Computed values

At the HSE06 level, ZnPd₃Y₂Si₄ (P4̄m2) shows a volume of 17.0 Å³/atom.
At the PBEsol level, PuIn2 (Fd-3m) shows a bulk modulus of 64 GPa.
According to EAM (force field), Fe3Ni (Immm) has a volume of 11.7 Å³/atom.
According to vdW-DF-cx, Ni3Cu5 (P4mm) (remark: doubtful: it includes the strain energy of another functional's geometry) has an energy of formation of 0.03 eV/atom.
At the PBEsol level, ordered ZnSe₀.₂₅Te₀.₅S₀.₂₅ (Cm) ([001] axis strained uniaxially by +1.6%) shows a volume of 24.4 Å³/atom.
According to PBEsol, BiZr₂Sb₃ (Fmm2) has a density of states within about 0.2 eV of the Fermi level of 0.228 states/eV per atom.
According to PBEsol, GaMnTa (I4mm) has a longitudinal speed of sound in a polycrystal of 4.405 km/s, a transverse speed of sound in a polycrystal of 2.005 km/s and an elastic Debye temperature of 278.9 K.
According to r2SCAN, Ni₂MoCrTi₄ (P4/mmm) (remark: doubtful: the cells may be in different spin or electronic states, so their differences needn't come from the stated change) has a bulk modulus of 172 GPa.
At the r2SCAN level, Pd₂PtCoSi₅ (P3m1) ([0001] axis strained uniaxially by +3%) shows a density of states within about 0.2 eV of the Fermi level of 0.336 states/eV per atom and a uniaxial stress, positive in tension of 3.410 GPa.
According to r2SCAN, CdH₁₂TeO₉ (R3) (at a pressure of 1.5 GPa) has a volume of 9.1 Å³/atom.
At the r2SCAN level, Ag₂LuNaCl₆ (R3) (at a pressure of 6 GPa) shows a mean electron mass of 0.43 m_e.
At the PBEsol+D3(BJ) level, BiAgCs₂Br₆ double perovskite ((111)-plane biaxial strain: +3%) shows a volume of 34.5 Å³/atom.